Simulation summary

(101) surface of α-cristobalite SiO2 with a single-silanol density of 4.9 nm⁻², V atom (in C3H8O3V; bonded to 3 O, and to O of the surface) of the adsorbed product of the step O-VO(OiPr)2* + H2O → O-VO(OH)(OiPr)* + iPrOH (earlier: VO(OiPr)3 binds at O-H and loses OiPr as iPrOH), coverage 0.61 per nm² | HSE06 ΔSCF on r2SCAN+rVV10 geometries (remark: its lab check passed, but had no case like this; its calibration, in a metal, may not carry over; the product may have lower forms; less sure, as electrons probably drifted into a level that the hole pulls down; less sure for a transition metal in a compound) | core-level V 2p3/2 binding energy (from the vacuum level of the adsorbate-free surface, calibrated to one measured line) 523.39 eV